Simulation summary

Q: What does r2SCAN+D3(BJ)-ATM give for AgF6Fr2Ga (space group No. 225) (-0.75% biaxial strain in the (111) plane)?
A: The volume is 17 Å³ per atom.

Task: estimate the HSE06 result for LiTlO2 (space group P3m1).
Answer: calculated band gap 2.1 eV

Task: estimate the r²SCAN result for Ca3N6W2 (space group No. 139) (-3.6% biaxial strain in the (001) plane).
Answer: lowest optical phonon at the zone centre (negative if imaginary) 73.89 cm⁻¹

Task: estimate the PET-OMat-S (machine-learned potential) result for Al3BiInP3 (space group No. 156).
Answer: formation energy -0.3 eV per atom

Q: What does GGA-PBEsol give for BaGa2Se2Te2 (space group No. 66)?
A: The lowest optical phonon at the zone centre (negative if imaginary) is 25.30 cm⁻¹.

Q: What does rev-vdW-DF2 give for Al2SSe (space group No. 8)?
A: The formation energy is -0.8 eV per atom.

Q: What does MS-B86bl give for Ag2GaS4Y (space group No. 82)?
A: The electron effective mass is 0.31 electron masses.

Q: What does GGA-PBEsol give for C2SiZnZr4 (space group No. 187)?
A: The density is 6.187 g/cm³, the mean distance to the nearest neighbour is 2.435 Å, the lattice constant a is 3.287 Å, the lattice constant c is 13.84 Å and the mean distance from the Zn site to its 12 nearest neighbours is 3.123 Å.